DFT results

monoclinic strontium peroxide (SrO2) [C2/c, no. 15], at a pressure of 7.5 GPa | HSE06 hybrid DFT | theoretical smallest direct gap 4.564 eV
rhombohedral ordered Cd0.2Mg0.8S0.4Se0.6 [R3m, no. 160] | TASK | theoretical smallest direct gap 3.818 eV